DFT results

compound, space group, case, observed, theory, remark, calculated E_gap [eV]
CsKSe, C2/m, using the CsTlSe cell parameters, -, DFT-PBEsol, -, 1.44
MgSn₃O₄, I4mm, -, -, hybrid DFT (HSE06), -, 1.93
TaZr₂Mo₅, I4/mmm, -, -, DFT (r2SCAN), -, 0.00
zinc-blende GaSb, F-43m, +2.4% biaxial strain in the (111) plane, "unstrained GaSb (cubic, F-43m): band gap = 0.72 eV (300 K)", sX-LDA, doubtful: the gap is so narrow that the bands may be crossed or inverted, 0.11
CaHg₂ZnS₄, P3m1, -, -, hybrid DFT (HSE06), -, 1.38
MgCd₂ZnO₄, R3m, -, -, PBE0+SOC, -, 2.16
Ag₂HgBr₂I₂, P1, +1.5% equibiaxial strain in (010), -, revM11, -, 6.69
Ca5VO6, C2/m, "+2% uniaxial strain along [010], other dimensions held", -, PBEsol+DMFT, not the ground state, 3.40